DFT results

Q: What does r²SCAN+rVV10 give for C24H32N2NiO10 (P-1)?
A: The magnetic moment is 0.03 μB per atom.

Task: estimate the r²SCAN+U result for rhombohedral Pb₂ZnNiO₆ (R3).
Answer: minimum zinc–oxygen bond distance d_min 2.03 angstrom, minimum nickel–oxygen bond distance d_min 2.05 angstrom and minimum lead–oxygen bond distance d_min 2.13 angstrom

Q: What does HSE give for monoclinic GdVOSe₂ (C2/m)?
A: The computed lowest direct bandgap is 0.59 eV.

Task: estimate the r²SCAN result for ZrNi (Pmma).
Answer: average interband ε₂ between 800 and 2500 nm 30

Q: What does r²SCAN give for MnPd3Ga (C2/c)?
A: The modulus of rigidity (G) is 41.8 GPa, the modulus of elasticity is 115 GPa, the Poisson's coefficient ν is 0.38, the mass per unit volume is 10 g/cm^3, the bulk modulus under hydrostatic loading is 155 GPa and the universal elastic anisotropy index is 4.8.

Task: estimate the r²SCAN result for tetragonal V₂CoPt (P4/mmm).
Answer: imaginary part of the dielectric constant due to interband transitions at 0.5 eV 24, imaginary part of the dielectric constant due to interband transitions at 0.75 eV 40, imaginary part of the dielectric constant due to interband transitions at 1 eV 43, imaginary part of the dielectric constant due to interband transitions at 1.25 eV 46, imaginary part of the dielectric constant due to interband transitions at 1.5 eV 45 and imaginary part of the dielectric constant due to interband transitions at 2 eV 33

Q: What does r²SCAN+U shifted to the HSE06 gap give for trigonal Al₄Cr₂O₉ (P-3c1)?
A: The direct absorption onset at α = 1 μm⁻¹ is 5.46 eV, the computed E_onset − Eg is 0.07 eV, the direct absorption onset at α = 10 μm⁻¹ is 5.57 eV, the direct absorption coefficient at 589 nm is 0.00 per μm and the η_max of an ideal 0.5 μm thick solar cell (direct transitions only) is 0.0 %.

Q: What does r²SCAN+U give for rhombohedral YbFeF₆ (R-3)?
A: The magnetic moment is 0.50 μB per atom.